Crystal	Symmetry	System	Theory	Remark	Result
a-In–Ga–Zn–O with cation ratio In:Ga:Zn = 5:1:6	-	Zn atom (bonded to 5 O at 2.00 to 2.17 Å), quenched sample no. 5, free of defects	LAK on r2SCAN geometries	such values missed their lab check; a learned potential made the glass; the sign means little, as η is near 1	⁶⁷Zn NMR quadrupolar coupling parameter C_Q 21.5 MHz
homogeneous gas reaction in which MoI4 and Zn(C2H5)2 swap ligands to yield Mo(C2H5)I3 and Zn(C2H5)I	-	-	transition-state theory with Eckart tunneling on ωB97M-V//ωB97X-D3(BJ)	not checked against measurements; overstated, as the saddle lies below the reactants	common logarithm of the high-pressure limiting rate coefficient in cm³ molecule⁻¹ s⁻¹ at 100 °C -14.4; common logarithm of the high-pressure limiting rate coefficient in cm³ molecule⁻¹ s⁻¹ at 200 °C -14.7; common logarithm of the high-pressure limiting rate coefficient in cm³ molecule⁻¹ s⁻¹ at 300 °C -14.9; common logarithm of the high-pressure limiting rate coefficient in cm³ molecule⁻¹ s⁻¹ at 400 °C -14.9
amorphous In-Zn-O with In:Zn = 1:2	-	O atom (bonded to 2 In and 2 Zn; 3.03 Å from the defect) at an O vacancy holding two H (charge 0; as two H on metals; the missing O was bonded to 1 In and 3 Zn; nearest metals Zn at 1.8 Å, In at 1.8 Å, Zn at 2.2 Å, Zn at 2.7 Å and In at 3.2 Å)	HSE06 on r2SCAN geometries	such values missed their lab check; a learned potential made the glass	C_Q(¹⁷O) 2.41 MHz
gaseous CBrI2	-	name: bromodiiodomethyl radical	binary-encounter-Bethe (BEB) theory on G0W0 levels//ωB97X-D3(BJ)	not checked against measurements	total cross section for ionization by electron impact at 8 eV 0.00503 Å²; total cross section for ionization by electron impact at 10 eV 0.321 Å²; total cross section for ionization by electron impact at 12 eV 1.94 Å²; total cross section for ionization by electron impact at 15 eV 4.98 Å²; total cross section for ionization by electron impact at 20 eV 9.31 Å²; total cross section for ionization by electron impact at 30 eV 14.3 Å²
h-boron nitride	-	complex formed by a B-on-N antisite defect and a B-on-N antisite defect, at the measured lattice, charge -1, spin 1/2, about Cs symmetry, nucleus: N with 3 B at 1.44 to 1.45 Å, 3.61 Å from the atom with the most spin, mean of 2 alike	r2SCAN on HSE06 geometries	-	¹⁴N nuclear quadrupole coupling constant -0.08 MHz; Voronoi atomic spin population ρ 0.010 electrons
bare amorphous Al2O3	-	O atom (in C2H3O2; bonded to C, and to Al of the surface) of reacted acetic acid (split into C2H3O2 (on Al) and H (on O)), coverage 0.90 per nm²	HSE06 ΔSCF on r2SCAN+rVV10 geometries	not checked against measurements; one small patch, and a learned potential made the glass; other products may be lower	O 1s binding energy shift relative to O bonded to C in gas-phase AcOH -0.16 eV
ordered Hf0.5Zr0.5O2	P2_1, monoclinic	Se substitutional on O, ordered alloy, 2a site coordinated by 2 Zr, 1 Hf and 1 O at an average distance of 2.21 Å, chemical potentials set to those of the pure elements	r2SCAN with HSE06 band edges	not checked against measurements	formation energy for EF in the middle of the band gap 6.74 eV; favored charge state for the Fermi level at the gap center 0.00 e
ordered In0.125Al0.875N	Cm, monoclinic	Na substitutional on In, alloy with an ordered atomic arrangement	DFT-HSE06	this charge state isn't settled	shortest Na–N bond length, q = +1 2.17 Å; displacement of Na from the lattice site in charge state +1 0.09 Å; shortest Na–N bond length, q = 0 2.14 Å; displacement of Na from the lattice site in charge state 0 0.07 Å
H-terminated Si0.5Ge0.5(100)-(2×1) (one H per dimer atom) after addition of 3.3 HCl per nm²	-	recoil ejection of SiHCl from the surface, recoil group: whole SiHCl, direction: outward normal, Si-Ge bonds to surface: 2, depth of group's Si below highest atom: 3.49 Å, cell: 1.22 nm², temperature: 0 K	r2SCAN molecular dynamics	not checked against measurements	estimated final outward KE of escaped SiHCl following a recoil of 5.953 eV 0.28 eV
amorphous In-Ga-Zn oxide (In:Ga:Zn = 2:1:3)	-	Zn atom (bonded to 4 O at 1.94 to 2.05 Å), defect-free, quenched sample 6	r2SCAN with semicore states	such values missed their lab check; a learned potential made the glass	⁶⁷Zn NMR quadrupolar coupling parameter C_Q 24.8 MHz
IrO2 (iridium(IV) oxide)	P4_2/mnm, tetragonal	solute Ge atoms, element-rich limits at μi = μi(pure element) or where a vacancy formation energy reaches zero, other compounds neglected	optB86b-vdW on r2SCAN geometries	not checked against measurements	equilibrium Ea for interstitial diffusion from the ground-state site, Ir-rich 6.61 eV; equilibrium Ea for interstitial diffusion from the ground-state site, O-rich 9.44 eV
H in a subsurface interstitial site of stepped Rh(211)	-	energetically most favourable site up to 2.15 Å into the slab, at 1.4 H atoms per square nanometre	RPBE on rescaled rev-vdW-DF2 geometries	the same calculation in rev-vdW-DF2 missed its lab check on pure metals	reaction energy ΔE for 1/2 H2(g) → absorbed H (ΔE < 0 exothermic) 0.29 eV; E_rel with respect to H_ads 0.74 eV
4H-carborundum	P6_3mc, hexagonal	complex formed by a Si-on-C antisite defect and a vacancy on the C sublattice, C(k) and C(k) sites, total magnetization 1 μ_B (q = -1) and 0 μ_B (q = -2)	DD-r2SCAN + one-dimensional multiphonon theory with HSE06 coupling	the same atoms are lower as another defect; it has rearranged away from the named sites; the carrier changes its orbital on the way; one vibration describes it poorly; such values missed their lab check badly, and real capture can be far faster	direct multiphonon electron capture cross-section at room temperature, charge state -1 1.1e-18 cm²
Ru on Mo sites at the (211) twin boundary in C11b MoSi2	-	0.85 nm² per solute atom	RPBE	not checked against measurements	minimum segregation energy over all sites, relative to a substitutional site in bulk MoSi2 (negative if bound) -0.53 eV
low-cristobalite SiO2(101) surface with 4.9 Cl per 100 Å²	-	etch step (*O)3SiCl + HF(g) + H2O(g) → (*O)2SiClF + *OH + H2O(g) (HF breaking the Si-O back bond, with H2O as the proton's relay), 1.63 nm² surface cell	HSE06-D3(BJ)//r2SCAN+rVV10	not checked against measurements; a better way to the gas may need less; the product is barely a minimum	desorption energy of the gas-phase product 0.33 eV
InGaZnO4 (indium gallium zinc oxide)	P2/m, monoclinic	complex formed by a W substitutional on In and a vacancy on the Ga sublattice, Ga and Zn ordered in rows, charge -1, spin 1/2, on the In site with 6 O at a mean 2.19 Å, about C1 symmetry, nucleus: W with 6 O at 1.80 to 2.10 Å, part of the defect and with the most spin	PBEsol on HSE06 geometries	transition-metal guests' couplings missed their lab check; sensitive to the k-mesh; much of the isotropic part may be the PAW potential's error; the PAW potential made test molecules' isotropic parts too large; the orbital term is left out, and may be large; the isotropic part lacks core polarization	isotropic component of the ¹⁸³W hyperfine interaction -21.7 MHz
a Ge vacancy near the interface of SiO2 on Ge(001)	-	4.9 Å into the Ge from interface 1, at a site bonded to 4 Ge	DFT-HSE06	one site in one model; this method missed its lab check	isotropic Ge-73 hyperfine coupling constant of the atom with the largest spin density, charge state +1 -141.3 MHz
SiO2 on InGaZnO4 (both amorphous, model 2)	-	added N atom (bonded to 1 Ga at 1.91 Å, 2 Zn at 1.93 to 2.02 Å and 1 In at 2.09 Å; 2.2 Å into the amorphous InGaZnO4 from the interface) at an O vacancy with 2 N in place of 2 O beside it (charge 0; 1.3 Å into the amorphous InGaZnO4 from the interface) in a stack	DFT-HSE06	one small model of the interface; includes a wider rearrangement of the stack; atoms move off their sites	N IAO charge (ground state) -1.26 e
amorphous Ga-Zn oxide (Ga:Zn = 1:2)	-	O atom (neighbours Ga at 1.85 Å (which has 4 O), Zn at 1.90 Å (4 O), Zn at 1.97 Å (4 O); 3.88 Å from the defect) at interstitial H (charge -1; as H on metal; nearest metals Ga at 1.6 Å, Ga at 2.4 Å, Zn at 3.0 Å, Zn at 3.2 Å and Zn at 3.3 Å)	LAK ΔSCF on r2SCAN geometries	not checked against measurements; a learned potential made the glass; usually not the lowest form at this charge; includes a lasting rearrangement of the glass; without the cell's charged background, about 0.2 eV higher per unit of positive charge	O 1s BE shift vs. mean O BE of the defect-free film -0.37 eV
a-In–Ga–Zn–O with cation ratio In:Ga:Zn = 2:1:2	-	O atom (bonded to 2 In and 2 Zn; to 2 In and 1 Zn without the defect; 3.84 Å from the defect) at interstitial H (charge -1; as H on metal; nearest metals In at 1.8 Å, Zn at 1.9 Å, Ga at 2.7 Å, Zn at 2.8 Å and In at 3.6 Å)	LAK on r2SCAN geometries	such values missed their lab check; a learned potential made the glass; usually not the lowest form at this charge; includes a lasting rearrangement of the glass	C_Q(¹⁷O) 3.00 MHz
2H-MoTe2 (space group P63/mmc) with V replacing 2% of the Mo atoms (2.6×10²⁰ cm⁻³)	-	layered bulk, periodic dopants (q = 0), undoped r2SCAN+rVV10 cell, w/o SOC	r2SCAN on r2SCAN+rVV10 geometries	the same calculation in HSE06 missed its lab check	m*_opt along c (rigid-band model of the undoped host at the same hole density) 1.85 m_e; optical effective mass perpendicular to the c axis of the undoped host in the rigid-band approximation at the same hole concentration 1.14 m_e
1.5% biaxially compressed SiO2/Si(001)	-	O atom (bonded to 2 Si at 1.55 to 1.70 Å with an angle of 173°; 3.2 Å from the defect's centre; 5.7 Å into the amorphous SiO2 from the interface) at interstitial H (charge -1; 5.1 Å into the amorphous SiO2 from the interface) in a stack	PBEsol ΔSCF on HSE06 geometries	atoms' shifts narrowly missed their lab check; one small model of the interface	O 1s BE shift vs. the same atom without the defect -2.20 eV; initial-state contribution to the O 1s core-level shift relative to the same atom without the defect -2.05 eV; O 1s chemical shift due to final-state effects, relative to the same atom in the defect-free system -0.15 eV
(CH3)2NNH2* → N(CH3)2* + NH2* on CH2CHCHCH2/Mo(110) (CH2CHCHCH2 precoverage = 1.8 nm⁻²)	-	surface cell area 1.12 nm²	harmonic transition-state theory on rev-vdW-DF2	this method missed its lab check on clean surfaces' barriers; the layer has a lower arrangement that the search missed; any barrier to entering the layer is left out; may be too fast, as any rise to the separated fragments isn't counted	log10(reaction probability per collision from the gas) at 300 °C, site blocking by the layer ignored 0.0
pristine Cu(111)	-	surface Cu atom (bonded to 9 Cu, and to 2 C and Co of the adsorbate; 0.2 Å above the adsorbate-free surface's top heavy atom) beside intact adsorbed dicobalt hexacarbonyl tert-butylacetylene, adsorbed at a surface density of 0.67 × 10¹⁴ per cm²	PBEsol ΔSCF on r2SCAN+rVV10 geometries	its lab check passed, but had no case like this; partly dissociated, with a bond stretched by over 18%	EB(Cu 2p3/2) (EF = 0, calibrated to one experimental line) 932.87 eV; Cu 2p3/2 binding energy shift relative to the substrate peak 0.06 eV